At the r2SCAN meta-GGA level, Zr3CuN in Cmcm shows a formation energy per atom of -0.95 eV per atom.
At the HSE06 hybrid DFT level, ordered inverse spinel zinc orthotitanate shows a calculated lowest direct bandgap of 4.24 eV, a ρ<sub>calc</sub> of 5.32 g/cm^3 and an E<sub>hull</sub> (compound itself excluded from the hull) of 18 meV per atom. Experiment gives Zn2TiO4 (cubic inverse spinel, Fd-3m) an optical gap of 3.44 eV (direct Tauc plot, phase assigned within multiphase powder, diffuse reflectance Tauc plot). Experiment gives Zn2TiO4 (spinel, Fd-3m) a density of 5.295 g/cm³ (X-ray density).
According to r2SCAN meta-GGA, Ge<sub>2</sub>SiN<sub>4</sub> in P2<sub>1</sub>/m, no. 11 has a formation energy per atom of -0.53 eV per atom.
At the r2SCAN meta-GGA level, BaMn2AsN in Cmcm shows a highest magnetic moment on any atom of 3.35 Bohr magnetons, a magnetisation μ<sub>0M</sub> of 0.00 T and an energy gain of the FM state over the most stable alternative spin configuration of -440 meV per magnetic atom.
According to r2SCAN+U, Mg<sub>8</sub>Ni<sub>15</sub>RhO<sub>24</sub> in Cm, no. 8 has a formation energy per atom of -1.77 eV per atom.
At the r2SCAN meta-GGA level, Ti<sub>3</sub>Si<sub>2</sub>N<sub>6</sub> in R-3m, no. 166 shows a magnetic moment of 0.00 μB/atom.
According to optB86b-vdW, Ba<sub>2</sub>ZnAs<sub>2</sub>S<sub>6</sub> in P2<sub>1</sub>, no. 4 has a formation energy per atom of -1.09 eV per atom.
According to r2SCAN meta-GGA, a Mg<sub>2</sub>Sn<sub>5</sub>Te<sub>8</sub>(0001) slab in R-3m, no. 166 has a surface energy per unit area of 0.09 J/m².
According to r2SCAN+rVV10, Mg2Be3Te5 in P21 has a ρ<sub>calc</sub> of 4.49 g/cm^3, an E<sub>hull</sub> (compound itself excluded from the hull) of 43 meV per atom and a cohesive energy E<sub>c</sub> of 3.43 eV per atom.
According to r2SCAN+rVV10, Mg<sub>12</sub>SbTe<sub>10</sub>I in P-42m, no. 111 has a magnetic moment of 0.00 μB/atom.
At the r2SCAN meta-GGA level, CsBaBi2Nb3O12 in R32 shows a shear elastic modulus of 23 GPa and a Young's modulus of 58 GPa.
At the r2SCAN meta-GGA level, Sc<sub>3</sub>Zr<sub>3</sub>Ni<sub>2</sub> in Amm2, no. 38 shows a volume of 20.3 A^3/atom.
At the r2SCAN meta-GGA level, W<sub>2</sub>SeS<sub>3</sub> in Pnma, no. 62 shows a formation energy per atom of -0.83 eV per atom.
According to r2SCAN+rVV10, SiS2 in P42/nmc has a calculated lowest direct bandgap of 2.30 eV.
According to r2SCAN meta-GGA, Ba<sub>4</sub>NiO<sub>5</sub> in Immm, no. 71 has a magnetic moment of 0.00 μB/atom.
At the r2SCAN+rVV10 level, Sn<sub>2</sub>Te<sub>5</sub> in R-3m, no. 166 shows a volume of 31.5 A^3/atom.